Computed values

Task: estimate the r²SCAN+rVV10 shifted to the HSE06 gap result for C14H11O4Rb (C2/c).
Answer: RI at 589 nm (along b) 1.65, n(589 nm) at 20° from c 1.76 and refractive index at 589 nm for light polarized at 11° to a 1.93

Q: What does r²SCAN+rVV10 shifted to the HSE06 gap give for C13H15NO4 (P-1)?
A: The refractive index at 589 nm for light polarized at 23° to a is 1.53, the refractive index for 589 nm light polarised at an angle of 28° to the b-axis is 1.87 and the n(589 nm) at 23° from c is 1.94.

Task: estimate the r²SCAN+U shifted to the HSE06 gap result for AcBaCrO4 (I4mm).
Answer: refractive index at 589 nm (E ⊥ c) 2.12 and refractive index at 589 nm for light polarized along c 2.17

Q: What does r²SCAN shifted to the HSE06 gap give for LiSrCuF6 (P312)?
A: The refractive index at 589 nm (E ⊥ c) is 1.57 and the refractive index at 589 nm for light polarized along c is 1.56.

Task: estimate the r²SCAN+rVV10 shifted to the HSE06 gap result for Cl8Li2PuSr (P2/m).
Answer: refractive index at 589 nm for light polarized at 42° to a 1.77, RI at 589 nm (along b) 1.82 and n(589 nm) at 38° from c 1.92

Q: What does r²SCAN shifted to the HSE06 gap+SOC give for Rb2Pb2Se2S (C2/m)?
A: The n(589 nm) at 22° from c is 2.57, the RI at 589 nm (along b) is 2.67 and the refractive index at 589 nm for light polarized at 49° to a is 3.73.

Task: estimate the r²SCAN+rVV10 shifted to the HSE06 gap result for CsLiSe (P4/nmm).
Answer: refractive index at 589 nm (E ⊥ c) 2.13 and refractive index at 589 nm for light polarized along c 2.12

Task: estimate the r²SCAN+rVV10 shifted to the HSE06 gap result for BaF8Sn2Zn (P-1).
Answer: refractive index for 589 nm light polarised at an angle of 14° to the b-axis 1.74, refractive index at 589 nm for light polarized at 25° to a 1.77 and n(589 nm) at 7° from c 1.85

Q: What does r²SCAN+U shifted to the HSE06 gap give for Co2MgO6Sb (R3)?
A: The refractive index at 589 nm (E ⊥ c) is 2.16 and the refractive index at 589 nm for light polarized along c is 2.09.

Task: estimate the r²SCAN+rVV10 shifted to the HSE06 gap result for HgSe (Pnma).
Answer: a-axis refractive index at 589 nm 3.38, RI at 589 nm (along b) 3.47 and refractive index at 589 nm for light polarized along c 3.48
Measurements on HgSe (F-43m) find a refractive index of 3.46 (at 589 nm).

Q: What does r²SCAN+U shifted to the HSE06 gap give for O20VZr9 (P1)?
A: The refractive index at 589 nm for light polarized at 34° to a is 2.08, the n(589 nm) at 24° from c is 2.15 and the refractive index at 589 nm for light polarized at 57° to a is 2.20.

Task: estimate the r²SCAN+U shifted to the HSE06 gap result for CrMoNpO6 (P-31c).
Answer: refractive index at 589 nm (E ⊥ c) 3.08 and refractive index at 589 nm for light polarized along c 2.60

Q: What does r²SCAN+U shifted to the HSE06 gap give for HfMnO6V2 (P1)?
A: The refractive index for 589 nm light polarised at an angle of 53° to the b-axis is 2.22, the refractive index at 589 nm for light polarized at 8° to a is 2.31 and the n(589 nm) at 44° from c is 2.43.

Task: estimate the r²SCAN shifted to the HSE06 gap result for Li4SnRuO6 (C2).
Answer: refractive index at 589 nm nearly normal to the ab plane 2.11, refractive index for 589 nm light polarised at an angle of 27° to the b-axis 2.71 and refractive index at 589 nm for light polarized at 27° to a 4.56

Task: estimate the r²SCAN shifted to the HSE06 gap result for triclinic Cr2O7Rb2.
Answer: n(589 nm) at 35° from c 1.88, refractive index for 589 nm light polarised at an angle of 38° to the b-axis 1.93 and refractive index at 589 nm for light polarized at 53° to a 1.96

Task: estimate the r²SCAN+U+rVV10 shifted to the HSE06 gap result for Cl8CsNaV2 (R-3).
Answer: refractive index at 589 nm (E ⊥ c) 1.76 and refractive index at 589 nm for light polarized along c 1.75

Task: estimate the r²SCAN+U shifted to the HSE06 gap result for NiSn(SO4)2 (C2/m).
Answer: a-axis refractive index at 589 nm 1.81, RI at 589 nm (along b) 1.82 and n(589 nm, E ⊥ ab) 1.85

Task: estimate the r²SCAN+rVV10 shifted to the HSE06 gap result for Ba13P22Si6Sn8 (I-42m).
Answer: refractive index at 589 nm (E ⊥ c) 3.88 and refractive index at 589 nm for light polarized along c 3.72

Q: What does r²SCAN shifted to the HSE06 gap give for monoclinic H2O4PRb (P21/c)?
A: The RI at 589 nm (along b) is 1.50, the refractive index at 589 nm for light polarized almost perpendicular to the bc plane is 1.52 and the n(589 nm) at 8° from c is 1.53.
In experiments on H2O4PRb (I-42d), the refractive index is 1.5056 (single crystal, at 624.5 nm, in the basal plane).

Task: estimate the r²SCAN shifted to the HSE06 gap result for Ag2BaGeS4 (I-42m).
Answer: refractive index at 589 nm (E ⊥ c) 2.63 and refractive index at 589 nm for light polarized along c 2.41

Task: estimate the r²SCAN shifted to the HSE06 gap result for CdIn2NaO12P3 (C2/c).
Answer: n(589 nm) at 47° from c 1.66, RI at 589 nm (along b) 1.68 and refractive index at 589 nm for light polarized at 22° to a 1.69

Task: estimate the r²SCAN+rVV10 shifted to the HSE06 gap result for C7H6K3N3O4PbS3 (P21/m).
Answer: n(589 nm) at 23° from c 1.68, RI at 589 nm (along b) 1.77 and refractive index at 589 nm for light polarized at 40° to a 1.96

Q: What does r²SCAN shifted to the HSE06 gap give for FrHgF4 (C2/c)?
A: The n(589 nm) at 3° from c is 1.84, the RI at 589 nm (along b) is 1.84 and the refractive index at 589 nm for light polarized almost perpendicular to the bc plane is 2.54.

Task: estimate the r²SCAN shifted to the HSE06 gap result for Li4Y3ScS8 (R-3m).
Answer: refractive index at 589 nm (E ⊥ c) 2.52 and refractive index at 589 nm for light polarized along c 2.39